DFT results

When O-vacancy defect in a-InGaZnO₄ cooled at 3 K ps⁻¹ (168-atom sample no. 5, Fermi level at the conduction band minimum, against ½O2) is calculated with r2SCAN (remark: a learned potential made the glass; not checked against measurements; the neutral vacancy may ionise in a larger cell), the formation energy at the most stable site in charge state 0 is 2.77 eV.